Computed values

| crystal | symmetry | case | method | remark | result |
|---|---|---|---|---|---|
| Sc2SbAsS6 | No. 6 | - | PET-MAD-S 1.6+D3(BJ) (machine-learned potential) | - | arithmetic mean of the Voigt and Reuss shear moduli 18.81 GPa; VRH Young's modulus 47.74 GPa; ω_max(Γ) of the simulation cell 350.5 cm⁻¹; mixing enthalpy with respect to P21/m ScSbS3 and P21/m ScAsS3 4.084 meV/atom; Poisson's ratio (Hill) 0.269 |
| lead aluminum niobium oxide Pb2AlNbO6 | No. 225 | Sn_Pb, on 1 of 8 sublattice sites | DFT (PBEsol) | - | energy of substitution 0.30 eV |
| zirconium palladium arsenide ZrPd5As | No. 123 | V_Zr (q = 0), 28-atom host supercell, chemical potentials taken from the elemental phases | DFT (PBEsol) | - | defect formation enthalpy ΔHf 3.47 eV |
| Ta-Nb-Mn compound Ta2Nb2Mn | No. 139 | Sc_Ta, on 1 of 10 sublattice sites | mBEEF | doubtful: it includes the strain energy of another functional's geometry | energy of substitution 0.90 eV |
| InGa6N4Sb3 | Cm | - | DFT-LDA | - | mean density of states in a window of roughly ±0.4 eV centred on EF 0.229 states/eV per atom |
| Ag2GeS3(1 0 0) surface | No. 44 | slab thickness = 7.6 Å | r2SCAN meta-GGA | - | surface energy per unit area 0.24 J m⁻² |
| BaAs3 | P21/c | (010) surface, 11.7 Å film | HSEsol | - | computed energy gap 0.00 eV |
| titanium ruthenium nickel germanide Ti2RuNiGe2 | No. 31 | - | r²SCAN+SOC | - | mean density of states in a window of roughly ±0.4 eV centred on EF 0.631 states/eV per atom |
| Ir-Rh compound Ir2Rh | No. 123 | Ir_Rh (q = 0), Ir-rich limit, 54-atom supercell | DFT (PBEsol) | - | defect formation enthalpy ΔHf -0.07 eV |
| bismuth gallium oxide BiGaO3 | No. 26 | (0 1 0) slab, slab thickness = 11.8 Å | r²SCAN+rVV10 | - | computed energy gap 1.77 eV |
| V-Rh compound VRh | No. 123 | Hf_V, on 1 of 16 sublattice sites | SevenNet-l3i5 (machine-learned potential) | - | energy of substitution -1.03 eV |
| hafnium nickel germanide HfNi3Ge2 | No. 194 | V_Hf (q = 0), 36-atom host supercell, chemical potentials taken from the elemental phases | rVV10 | doubtful: it includes the strain energy of another functional's geometry | defect formation enthalpy ΔHf 2.26 eV |
| CsSnFBr2 | P21/m | (010) surface, 13.1 Å film | vdW-DF3-opt1 | doubtful: the cells may differ in a second way, such as a distortion that only some of them made, so their differences needn't come from the stated change | conduction band minimum below the vacuum level 2.57 eV |
| eldfellite (NaFeS2O8) | - | Co_Fe, on 1 of 4 sublattice sites | HSE06 hybrid DFT | not the ground state | energy of substitution 1.40 eV |
| Pt-Ag compound PtAg3 | No. 12 | (0 1 0) slab, slab thickness = 5.7 Å | r²SCAN+SOC | - | mean density of states in a window of roughly ±0.2 eV centred on EF 0.275 states/eV per atom |
| potassium iron silver fluoride KFeAgF6 | No. 5 | (1 0 0) slab, slab thickness = 8.8 Å | PET-OMat-S (machine-learned potential) | - | surface energy per unit area 0.32 J m⁻² |